Calculated properties

At the RPBE level, titanium incorporated on the aluminum sublattice at the Σ5 (310) symmetric tilt grain boundary about [001] in CsCl-type RuAl (solute coverage 1.18 atoms/nm²) (remark: not checked against measurements; the solute's site lies off the boundary plane) shows a lowest segregation energy relative to the same kind of site in bulk RuAl (negative if bound) of 0.10 eV.